formula	system	functional	remark	C_Q(¹⁷O) [MHz]
a-InGaZnO4 obtained at a quenching rate of 270 K ps⁻¹	O atom (bonded to 2 In and 2 Ga at 1.88 to 2.55 Å), defect-free, quenched sample 3	r2SCAN with semicore states	such values missed their lab check; a learned potential made the glass	3.30